{"compound": "subsurface interstitial O under the Si-terminated CoSi2(111) surface", "system": "the most weakly bound atom of an adsorbed layer of 10.1 O atoms/nm² (5 per cell), with the others left on the surface, most stable site 2.58 to 5.16 Å deep", "method": "rev-vdW-DF2", "remark": "the layer reconstructs the surface, and other reconstructions may be lower; metastable, as a structure with a displaced host atom lies lower", "largest displacement of a host atom (in the cell, from all its O atoms together) [Å]": 2.29, "strain energy of the host lattice (in the cell, from all its O atoms together) [eV]": 4.95}
{"compound": "the transition state for diffusion of H into the Nb(110) surface", "system": "1.6 H atoms/nm², between its most stable site up to 2.15 Å deep and that 2.15 to 4.3 Å deep", "method": "rev-vdW-DF2", "largest displacement of a host atom [Å]": 0.13, "strain energy of the host lattice [eV]": 0.18}